First-principles data

Task: estimate the GGA-PBEsol result for a V_Ba (q = 0) center in BZO (I4/mcm, No. 140) (periodic cell with 30 atoms).
Answer: highest spin magnetic moment among all atomic sites 0.132 Bohr magnetons